DFT results

Within r2SCAN-D4//ωB97X-D3(BJ), the reactant complex of the gas-phase ligand exchange TaH3Cp2 + Al(CH3)3 → TaH3(CH3)Cp + Al(CH3)2Cp (singlet) (remark: not checked against measurements) is found to have a H − H(separated reactants) at 298 K of -69.6 kJ mol⁻¹.